Calculated properties

Within r2SCAN with HSE06 band edges, a Pt-on-La antisite defect in tetragonal BaLa2PtO5 in P4/mbm, tetragonal (Δμ at the growth limit of lowest defect ΔHf) is found to have a ΔHf (EF = E_VBM + Eg/2) of 1.39 eV.

Within r2SCAN+rVV10, the Pb(111)–NaCl(001) interface is found to have an interface distance d_int of 3.54 angstrom.

P-type conduction in tetragonal Sc2Zr8O19 in P-4m2, tetragonal was studied in HSE06+SOC (remark: The holes are so heavy that they may hop rather than move in bands, which the calculation assumes), where its (PF/τ)_max (300 K) equals 4.3 ×10¹⁰ W/(m K² s), its (PF/τ)_max (600 K) equals 13 ×10¹⁰ W/(m K² s) and its (PF/τ)_max (900 K) equals 22 ×10¹⁰ W/(m K² s).

Within DFT-r2SCAN, monoclinic Eu(CH3ON)2(HCO2)3 in C2, monoclinic is found to have a root mean square displacement (RMSD) of N along the crystallographic a axis at 298 K of 0.227 angstrom, a u_rms(N) along b at 298 K of 0.147 angstrom, an rms vibrational amplitude of nitrogen in the c direction at 298 K of 0.193 angstrom, a root mean square displacement (RMSD) of H along the crystallographic a axis at 298 K of 0.314 angstrom, a u_rms(H) along b at 298 K of 0.265 angstrom and an rms vibrational amplitude of hydrogen in the c direction at 298 K of 0.269 angstrom.

Within DFT-r2SCAN, Y6PtAg5 in Cmmm is found to have an EFG tensor eigenvalue Vzz for Pt of 1.73 ×10²¹ V/m² and a ηQ(Pt) of 0.70.

Conduction electrons in hexagonal Sb2Te was studied in r2SCAN+SOC (remark: The undoped crystal's own electrons and holes change the coefficient by 10 μV/K or more up to 10¹⁹ per cm³ at 300 K, up to 10²⁰ at 600 K and up to 10²⁰ at 900 K, and the second set's often at heavier doping and lower temperature too. Those values, of which some even have their sign reversed, hang on the gap, and on giving electrons and holes the same relaxation time. r2SCAN can close a real gap), where its thermoelectric power at 300 K and a carrier density of 1e+18 cm⁻³ equals 18 μV/K and its thermoelectric power at 300 K and a carrier density of 1e+21 cm⁻³ equals -43 μV/K.

Within DFT-r2SCAN, tetragonal BaAu2In2 in I4/mmm, tetragonal is found to have an absolute value of eQV_zz/h at the gold nucleus of 118 MHz and a highest NQR transition frequency for Au of 58.8 MHz.

tetragonal ErOs2Si2 in I4/mmm, tetragonal was studied in DFT-r2SCAN, where its EFG tensor eigenvalue Vzz for Os equals 18.0 ×10²¹ V/m², its ηQ(Os) equals 0.00, its absolute value of eQV_zz/h at the osmium nucleus equals 374 MHz and its highest NQR transition frequency for Os equals 187 MHz.